{"formula": "chalcopyrite cadmium tin diphosphide", "case": "substitutional titanium on the tin site, 1-in-8 replacement", "xc": "DFT-HSE06", "ΔE_sub [eV]": -0.86}
{"formula": "Ta4ZnC2P", "sg": "P-6m2", "case": "In substituting for Zn, 1 in 4", "xc": "DFT-HSE06", "remark": "doubtful: it includes the strain energy of another functional's geometry", "ΔE_sub [eV]": -0.24}